DFT results

r²SCAN gives orthorhombic BaBi2Pd5 (Immm, No. 71) a (ρλ)_max (worst transport axis) of 30.9 ×10⁻¹⁶ Ω m².
r²SCAN gives trigonal Ge2O6Pb (P-31m, No. 162) an average electron effective mass of 0.16 mₑ.